With MACE-MPA-0 (machine-learned potential), we obtain for magnesium osmium oxide (MgOsO4) [P2/c] a θD from elastic constants of 413.0 K. With r2SCAN meta-GGA, we obtain for VMo2CrO6 [R3] (at 4 GPa) (remark: without LO-TO splitting) a top zone-centre optical mode of 695 1/cm. Calculations on ZnNi2In intermetallic [P4/mmm] with DFT-LDA yield a DOS near EF (about ±0.2 eV) of 0.547 states/eV per atom and a mean magnitude of the group velocity on the Fermi surface of 4.875 10⁵ m/s. With vdW-DF-cx, we obtain for Mo3SnS7Se [P3m1] a heat of formation of -0.80 eV/atom.